Calculated properties

Formula & Space group & Theory & Shortest Si–neighbor distance in the first coordination shell [Å] & First-shell Si bond distance (max.) [Å] \\
\hline
Pt$_{3}$PdGe$_{2}$Si$_{2}$ & Pm & DFT-r2SCAN & 2.395 & 2.616 \\
ordered Si$_{0.5}$Sn$_{0.5}$ & Cm & DFT-PBEsol & 2.448 & 3.418 \\
FeCrSi$_{2}$ & P2$_{1}$ & DFT-PBEsol & 2.233 & 2.870 \\
SnCSi2O8 & C2 & DFT-PBE & 1.634 & 1.656 \\
ordered Sn$_{0.125}$Si$_{0.875}$C & Pm & DFT-PBEsol & 1.822 & 1.964 \\
thortveitite (scandium disilicate) & - & DFT-PBEsol & 1.619 & 1.643 \\
ordered Ge$_{0.4}$Si$_{0.6}$O$_{2}$ & C2 & DFT-PBE & 1.619 & 1.641 \\
SnSi$_{2}$O$_{6}$ & C2 & DFT-PBE & 1.638 & 1.652 \\
SnGeSi4N8 & Pm & DFT-PBE & 1.733 & 1.816 \\
CoPdNi2Si8 & Cm & DFT-r2SCAN & 2.291 & 2.941 \\
PtNi$_{7}$Ge$_{2}$Si$_{6}$ & Pm & DFT-PBEsol & 2.232 & 2.758 \\
IrCoGeSi & P2$_{1}$ & DFT-r2SCAN & 2.289 & 3.078 \\
ordered W$_{0.25}$Mo$_{0.75}$Si$_{2}$ & C2/m & DFT-r2SCAN & 2.574 & 2.632 \\
Si$_{2}$CO$_{6}$ & C2 & DFT (LDA) & 1.604 & 1.639 \\
HfTi3Si4 & Pm & DFT-PBEsol & 2.395 & 2.829 \\
ordered NiSn$_{0.75}$Si$_{0.25}$ & Pm & DFT-r2SCAN & 2.249 & 2.480 \\
ordered Sn$_{0.25}$Si$_{0.75}$O$_{2}$ & C2/m & DFT-PBE & 1.773 & 1.908 \\
SiGe5N8 & Pm & DFT-PBE & 1.752 & 1.800 \\
SnGeSi$_{2}$O$_{8}$ & C2 & DFT-r2SCAN & 1.623 & 1.627 \\
Sn$_{2}$GeSiO$_{8}$ & C2 & DFT-PBEsol & 1.638 & 1.639 \\
Sn$_{3}$GeSi$_{2}$N$_{8}$ & Pm & DFT-PBE & 1.730 & 1.842 \\
Si$_{11}$C & Pm & DFT-r2SCAN & 1.941 & 2.448 \\
Sn4GeSi3 & Pm & DFT-PBE & 2.441 & 2.736 \\
ordered W$_{0.75}$Mo$_{0.25}$Si$_{2}$ & C2/m & DFT-PBEsol & 2.580 & 2.626 \\
Hf2ZrNiSi4 & Pm & DFT-r2SCAN & 2.272 & 3.090 \\
silicon diselenide & C2 & DFT-PBEsol & 2.274 & 2.324 \\
SnGeSi4O12 & C2 & DFT-PBEsol & 1.624 & 1.634 \\
HfTi$_{2}$NiSi$_{4}$ & Pm & DFT-PBEsol & 2.271 & 2.799 \\
ordered Ge$_{0.4}$Si$_{0.6}$ & Cm & DFT-PBE & 2.364 & 2.442 \\
ScInSi$_{2}$O$_{7}$ & C2 & DFT-PBE & 1.626 & 1.654 \\
ordered Si$_{0.5}$Ge$_{0.5}$ & Cm & DFT-PBE & 2.364 & 2.438 \\
Ni2GeSi & P21 & DFT-PBEsol & 2.335 & 2.886 \\